When the reaction O-Hf(NEtMe)3* + tBuOH → O-Hf(NEtMe)2(OtBu)* + HNEtMe (co-reactant's ligand exchange; following O-H* + Hf(NEtMe)4 → O-Hf(NEtMe)3* + HNEtMe; the grafted Hf is bonded to one O and one OH of the surface) on α-cristobalite SiO$_{2}$(101) with 4.9 single Si-OH groups per nm² (A = 1.63 nm² per surface cell) is calculated with ωB97M-V//r2SCAN+rVV10 (remark: not checked against measurements), the adsorption energy before reaction (negative if bound) is -0.91 eV, the reaction energy (from the separated reactants to the separated products) is -0.51 eV, the reaction energy (from the separated reactants to the separated products, at the best site found) is -0.86 eV, the reaction energy (from the separated reactants to the adsorbed products, before desorption) is -1.36 eV and the desorption energy of the gaseous product is 0.85 eV.

We ran DD-RSH-CAM on N$_{O}$ in hafnium zirconate (space group P2$_{1}$) (ordered alloy, Wyckoff position 2a, neighbors: 2 Zr + 1 Hf + 1 O, mean distance 2.21 Å) (remark: this method missed its lab check) and found that its transition level above valence band (+4/+3) is 1.68 eV, its transition level below conduction band (+4/+3) is 5.06 eV, its transition level above valence band (0/-1) is 2.93 eV and its transition level below conduction band (0/-1) is 3.81 eV.

We ran optB88-vdW//rev-vdW-DF2 on the MoN(PF$_{3}$)$_{2}$ adsorbate on the mixed molybdenum/nitrogen termination of beta-Mo$_{2}$N(001) (remark: the same calculation in rev-vdW-DF2 missed its lab check) and found that its formation energy (against Mo(s), HF(g), PH3(g), NH3(g) and H2(g)) is -4.98 eV.

When Au-for-Pd substitution in suspended single-layer penta-PdS$_{2}$ is calculated with rev-vdW-DF2 (remark: such values missed their lab check), the transition level above valence band (+1/0) is 0.39 eV, the transition level below conduction band (+1/0) is 0.91 eV, the transition level relative to the vacuum level (+1/0) is -5.39 eV, the transition level above valence band (0/-1) is 1.62 eV, the transition level below conduction band (0/-1) is -0.32 eV and the transition level relative to the vacuum level (0/-1) is -4.16 eV.

We ran r2SCAN+rVV10 on the reaction Br* + H* → HBr(g) (recombinative desorption) at two neighbouring top atoms (Si-Br and Ge-H) on otherwise hydrogen-covered silicon (111) surface (A = 1.15 nm² per surface cell) (remark: the saddle may be that of another motion) and found that its Br-H distance at the transition state (a bond that the reaction forms) is 1.43 Å, its Ge-H distance at the transition state (a bond that the reaction breaks) is 4.59 Å, its Si-Br distance at the transition state (a bond that the reaction breaks) is 2.74 Å and its lower bound on the transition state's imaginary frequency is 204 cm-1.

We ran DFT (r2SCAN) on diffusion of the pair of substitutional S and a vacancy on Si sites along the (114)[1-10] symmetric tilt grain boundary in C11b WSi2 (remark: not checked against measurements) and found that its segregation energy from the same defect in bulk WSi2 (negative if bound) is -2.73 eV.

We ran RPBE//rev-vdW-DF2 on the reaction CoCp2(g) + 2 Al(CH3)2Cl(g) + 6 H2(g) → CoAl(s) + Al(CH3)Cl2(g) + 2 CH3CHCH2(g) + 2 C2H4(g) + CH3(g) + 2 CH4(g) (remark: this method missed its lab check, putting depositions too far uphill) and found that its electronic reaction energy is -3.32 eV, its reaction free energy with each gas at 1 bar (200 °C) is -2.21 eV, its reaction free energy with each gas at 1 bar (300 °C) is -2.16 eV and its reaction free energy with each gas at 1 bar (400 °C) is -2.09 eV.

We ran optB88-vdW on rev-vdW-DF2 geometries on an ordered monolayer of the alcohol C4H10O (R-OH → RO* + H*, R = butyl, H* on a surface anion) on bare Cu$_{2}$O(111) surface (molecules packed at 3.23 per nm², 1 to a cell) (remark: this kind of calculation missed its lab check; such changes were mostly too negative; a non-stoichiometric surface may be more stable; protons moved, so the layer isn't quite the equation's product; includes a rearrangement of the surface) and found that its change in work function on coating (the step in the vacuum level, with no band bending) is -1.89 eV.

When the reaction Ru(dmbd)(CO)3* + O* → Ru(CH3C(CH)C(CH2)CH3)(CO)3* + OH* on Ru(0001) precovered with 5.0 O per nm² (1.59 nm² cell, dmbd: 2,3-dimethylbutadiene) is calculated with harmonic transition-state theory on optB88-vdW//rev-vdW-DF2 (remark: the same calculation in rev-vdW-DF2 missed its lab check on clean surfaces' barriers; may be too fast, as any rise to the separated fragments isn't counted), the log10 of the forward rate constant in s⁻¹ (200 °C, per site at unit coverages) is 0.1, the log10 of the forward rate constant in s⁻¹ (300 °C, per site at unit coverages) is 2.5 and the log10 of the forward rate constant in s⁻¹ (400 °C, per site at unit coverages) is 4.2.

When Mg on Zn's site in wurtzite ZnO (space group P63mc) (neutral, 1e20 defects/cm³) is calculated with PBEsol (partly with r2SCAN force constants) + T-matrix and Boltzmann transport (remark: the same calculation in r2SCAN missed its lab check; the longest shear waves are probably too slow), the mean phonon-defect scattering rate (0.5 THz) is 0.0061 ns⁻¹ and the mean phonon-defect scattering rate (1 THz) is 0.088 ns⁻¹.

When gaseous Ni(CO)2(NMe3) (name: dicarbonyl(trimethylamine)nickel) is calculated with ωB97X-D3(BJ), the zero-point energy is 3.792 eV.

When an unsupported 8-cation-layer (011) slab cleaved from ferroelectric o-ZrO$_{2}$ (Pca21) (polar axis c, with 1 × (O added as a peroxide) on each face per 38 Å² cell, faces named by its polarization as cut) is calculated with r2SCAN+rVV10 (remark: not checked against measurements; the film left that phase as it relaxed, and what it became depends on the search), the spacing between cation layers 7 and 8 (counted from the polarization's positive face) is 1.158 Å.

When an isolated pair of neutral Mg and Al atoms (lowest electronic state found, relative to the separate atoms) is calculated with scalar-relativistic Hartree-Fock (remark: not checked against measurements), the interaction energy (0.8 Å apart) is 101.6 eV, the interaction energy (0.9 Å apart) is 64.89 eV, the interaction energy (1 Å apart) is 43.71 eV, the interaction energy (1.1 Å apart) is 30.92 eV, the interaction energy (1.2 Å apart) is 22.73 eV and the interaction energy (1.3 Å apart) is 17.17 eV.

We ran rev-vdW-DF2//r2SCAN+rVV10 on the reaction N-[C4H8O]* + Ru(EtCp)(dmpd) → N-Ru(EtCp)* + [C4H8O]dmpd* (Ru(EtCp)(dmpd) = (2,4-dimethylpentadienyl)(ethylcyclopentadienyl)ruthenium) at a full inhibitor layer of butanal (bound by butanal → C4H8O*; 0.9 per nm²) on amorphous Si$_{3}$N$_{4}$, surface groups: 4.3 NH$_{2}$/nm² + 4.3 NH/nm² (A = 1.16 nm² per cell) (remark: not checked against measurements; from a constrained structure, not a true saddle; its edge-sharing tetrahedra may be unusually reactive; one patch of a glass that a learned potential made; the slab has a lower form) and found that its transition-state energy (relative to the separated reactants) is 5.36 eV.

When rock salt AlN (under no external stress) is calculated with RPA@r2SCAN on r2SCAN+rVV10 geometries (remark: the same calculation in r2SCAN+rVV10 missed its lab check), the energy relative to the wurtzite phase is 313.4 meV per formula unit.

We ran a collision-limit estimate on PBE0-D3(BJ) on the gas-phase reaction [Zn(NEt2)2]2 → 2 Zn(NEt2)2 (remark: not checked against measurements) and found that its log10 of an upper bound on the high-pressure rate constant in s⁻¹ (200 °C) is 5.4, its log10 of an upper bound on the high-pressure rate constant in s⁻¹ (300 °C) is 7.9 and its log10 of an upper bound on the high-pressure rate constant in s⁻¹ (400 °C) is 9.7.

We ran HSE06 on r2SCAN geometries on an In atom (neighbours O at 2.10, 2.11, 2.15, 2.20 and 2.27 Å; nearest metal Zn at 3.03 Å; 4.53 Å from the defect) at an O vacancy (charge +1; the missing O was bonded to 2 Ga and 1 Zn; nearest metals Ga at 1.7 Å, Zn at 1.9 Å, In at 2.8 Å, Ga at 2.8 Å and In at 3.4 Å) in amorphous InGaZnO$_{4}$ (a-InGaZnO$_{4}$) (remark: a learned potential made the glass; this form is never the stable one in HSE06) and found that its net s spin on the atom (in its PAW sphere) is 0.004 electrons, its net p spin on the atom (in its PAW sphere) is 0.002 electrons and its net d spin on the atom (in its PAW sphere) is 0.001 electrons.

We ran hybrid DFT (HSE06) on N on O's site in amorphous In-Ga-Zn oxide (In:Ga:Zn = 1:1:2) (mean over sites) (remark: a learned potential made the glass; not checked against measurements, and a related check on crystals missed; a single hole may be bound too weakly) and found that its effective correlation energy U is 0.03 eV.

When v$_{O}$-H$_{i}$ in zircon-type hafnium orthosilicate (charge 0, spin 1/2, about Cs symmetry, nucleus: Si with 4 O at 1.62 to 1.63 Å, 3.6 Å from the atom with the most spin) is calculated with DD-PBE0 on HSE06 geometries (remark: this charge is never the stable one; the isotropic part lacks core polarization), the isotropic ²⁹Si hyperfine coupling a is -48.2 MHz and the axial ²⁹Si hyperfine coupling b (A∥ = a + 2b) is -1.05 MHz.

We ran DFT-PBEsol on off-center Ti on Co's site in CoSi2 (space group Fm-3m) (remark: not checked against measurements) and found that its formation energy relative to that of Ti's most stable site (extreme Co-rich limit, where a native defect costs no energy) is 2.59 eV, its formation energy relative to that of Ti's most stable site (extreme Si-rich limit, where a native defect costs no energy) is 1.73 eV and its formation energy relative to that of Ti's most stable site (chemical potentials midway between their two extremes) is 2.16 eV.

When the reaction Ru(EtCp)(dmpd) → Ru(dmpd)* + EtCp* (Ru(EtCp)(dmpd) = (2,4-dimethylpentadienyl)(ethylcyclopentadienyl)ruthenium) at a full inhibitor layer of trimethoxy(propyl)silane (bound by Si(nPr)(OMe)3 → SiC5H13O2* + CH3O*; 1.7 per nm²) on bare TiN(100) surface (A = 1.78 nm² per cell) is calculated with rev-vdW-DF2//r2SCAN+rVV10 (remark: not checked against measurements; a product has no bond to the surface, and might desorb; a spectator ligand has slipped on or left its metal), the reaction energy (from the separated reactants to the adsorbed products) is 1.43 eV.

We ran RPBE on the W-W contact between bcc (110) faces with interfacial C at 12.3 at/nm² (lower layer first, close-packed rows parallel) (remark: the same calculation in r2SCAN missed its lab check; an idealized interface; the parted faces rebuild) and found that its work of separation (at the weakest cut) is 4.38 J/m².

We ran DFT (r2SCAN) on Bi at the Σ7 (321)[-111] symmetric tilt grain boundary in fcc Al (substituting on the most compressed Al site, one solute atom per 1.19 nm²) (remark: this method missed its lab check) and found that its segregation energy from a substitutional site in bulk Al (negative if bound) is -0.33 eV.

We ran HSE06 on r2SCAN geometries on an extra Ga atom in organosilicate glass (SiCOH) with two methyl groups to three Si (mean over cells' lowest sites) (remark: not checked against measurements; the glass is a bond-switching model) and found that its transition level above valence band (+2/+1) is 0.22 eV and its transition level above valence band (+1/0) is 5.05 eV.

When the reactant complex of the gas-phase oxidative addition IrCl(CO)2 + NH3 → IrH(NH2)Cl(CO)2 (singlet) is calculated with PBE0-D3(BJ)//ωB97X-D3(BJ) (remark: not checked against measurements), the enthalpy at 298 K relative to the separated reactants is -161.4 kJ/mol.

We ran rev-vdW-DF2 on the reaction CHCHCHCH* → CHCHCHC* + H* on Si-terminated C54-TiSi2(111) and found that its C-H distance in the transition state (breaking bond) is 1.57 Å, its magnitude of the transition state's imaginary frequency (rigid slab) is 1282 cm-1, its net Bader charge on the adsorbate in the transition state is -2.63 e and its zero-point correction to the forward barrier is -0.23 eV.

When the reaction BH(NH$_{2}$)$_{2}$(g) + e⁻ → BH(NH$_{2}$)⁺(g) + NH$_{2}$(g) + 2e⁻ is calculated with ωB97M-V//ωB97X-D3(BJ) (remark: not checked against measurements), the thermochemical threshold energy at 0 K is 12.36 eV.

When tetragonal P42/nmc HfO$_{2}$ with Mg substituting 3.12% of the cation sites and charge-compensating vacancies on 1.56% of the O sites (zero pressure, one Hf$_{31}$MgO$_{63}$ SQS) is calculated with r2SCAN+rVV10 (remark: not checked against measurements), the shortest edge of the pseudocubic cell is 5.052 Å, the middle edge of the pseudocubic cell is 5.054 Å and the longest edge of the pseudocubic cell is 5.162 Å.

We ran DFT-PBEsol on a single Ir adatom on Ir(111) with a 3:1 Ir:Ru mixed surface layer (remark: not checked against measurements; the added element's arrangement is assumed) and found that its hopping diffusion barrier in the easiest direction is 0.478 eV.

We ran r2SCAN + dilute-defect thermodynamics on AlCu$_{3}$ (space group Pmmn) (0.2 at.% Al excess, a < b) (remark: this method missed its lab check on diffusion in compounds; a lower path may exist) and found that its effective activation energy at 300 °C of diffusion by the Al antisite-vacancy pair, formation plus migration (along b) is 1.74 eV and its effective activation energy at 300 °C of diffusion by the divacancy, formation plus migration (along b) is 3.53 eV.

We ran LAK on r2SCAN geometries on an O atom (bonded to 2 In and 2 Zn; 2.90 Å from the defect) at an O vacancy (charge 0; the missing O was bonded to 1 In and 3 Zn; nearest metals Zn at 1.7 Å, Zn at 1.8 Å, In at 2.0 Å, Zn at 2.4 Å and In at 3.3 Å) in amorphous In-Zn oxide (In:Zn = 1:3) (remark: such values missed their lab check; a learned potential made the glass) and found that its quadrupole coupling C_Q of ¹⁷O is 2.51 MHz.

When anatase TiO$_{2}$ co-doped with 1 La and 1 Ta on Ti sites per 8 formula units (stress-free P1 structure, lowest-energy arrangement identified, parent anatase axes, a ≤ b) is calculated with PBEsol on r2SCAN+rVV10 geometries (remark: this method missed its lab check), the optical permittivity along a is 6.06, the optical permittivity along b is 5.97 and the optical permittivity along c is 5.52.